Calculated properties

Compound, Symmetry, Case, Theory, Remark, Substitution energy E_sub [eV]
monoclinic ZrTiSn2S8, "P2/m, no. 10", "Te-for-S substitution (Te_S) (next to 2 Sn and 1 Zr), 1 in 16", r2SCAN+SOC, doubtful: it includes the strain energy of another functional's geometry, 0.9
hexagonal Zr5Pb3Te, "P63/mcm, no. 193", "Hf-for-Zr substitution (Hf_Zr) (8-fold site), 1 in 20", PET-MAD-S 1.6 (machine-learned potential), -, 0.4
monoclinic GeSiCSn, "Cm, no. 8", "In-for-Ge substitution (In_Ge) (site 1 of 3), 1 in 6", mBEEF, doubtful: it includes the strain energy of another functional's geometry, 1.5
D03 Cu3Al, -, "Cr-for-Cu substitution (Cr_Cu) (next to 4 Al and 4 Cu), 1 in 24", AM05, doubtful: it includes the strain energy of another functional's geometry, 1.3